Calculated properties

formula  space group  system  method  result
NiIr2Mo3  P-6m2  -  vdW-DF-C09  density of states within about 0.2 eV of the Fermi level 0.898 states/eV per atom
Pd3V  P6_3/mmc  -  OFR2  density of states within about 0.2 eV of the Fermi level 0.651 states/eV per atom; spin polarisation near the Fermi level 71.96 %; largest spin moment on one atom 1.097 μB
AgAu6Ta  C2/m  -  optPBE-vdW  density of states within about 0.2 eV of the Fermi level 0.392 states/eV per atom
MgTaRuCu  F-43m  -  HSE06  density of states within about 0.2 eV of the Fermi level 0.454 states/eV per atom; mean Fermi velocity 5.518 10⁵ m/s
RuNiSrGe2  I-4m2  -  WC  density of states within about 0.2 eV of the Fermi level 0.379 states/eV per atom
Pd2NiLa3Mg3  P-62m  (10-10) in-plane biaxial strain of +2%  TASK  density of states within about 0.2 eV of the Fermi level 0.690 states/eV per atom
SnPt4Sr  F-43m  in the unit cell of SrAu4Sn  AM05  density of states within about 0.2 eV of the Fermi level 0.603 states/eV per atom
PbNb2Ti  P4_2/mmc  -  PBEsol+SOC  density of states within about 0.2 eV of the Fermi level 1.596 states/eV per atom; largest spin moment on one atom 0.147 μB; largest orbital moment on one atom, in size 0.006 μB
PdMoNb6  I4/mmm  -  r2SCAN  density of states within about 0.2 eV of the Fermi level 0.731 states/eV per atom
rhombohedral perovskite CuLaO3  -  -  vdW-DF-cx  density of states within about 0.2 eV of the Fermi level 0.281 states/eV per atom
La4SnAsTe2  P2/m  -  HSE06  density of states within about 0.2 eV of the Fermi level 0.291 states/eV per atom; shear modulus (Hill average) 33.43 GPa; Young's modulus (Hill average) 83.88 GPa; Poisson's ratio (Hill average) 0.255; longitudinal speed of sound in a polycrystal 4.028 km/s; transverse speed of sound in a polycrystal 2.311 km/s
Al2Ag3Sr  P6/mmm  under uniaxial strain of +1.5% in the [0001] direction  HSE06  density of states within about 0.2 eV of the Fermi level 0.357 states/eV per atom; energy relative to the unstrained cell 1.961 meV/atom; uniaxial stress, positive in tension 2.054 GPa